| compound | space group | theory | net spin moment [Bohr magnetons per atom] |
|---|---|---|---|
| RbIF6 | R-3m | DFT (PBE) | 0.00 |
| Y2Pd3Te3 | Imm2 | r²SCAN+rVV10 | 0.00 |
| MgCoMnO4 | Imma | r²SCAN+U | 0.00 |
| CuTa2S4 | R3m | r2SCAN meta-GGA | 0.00 |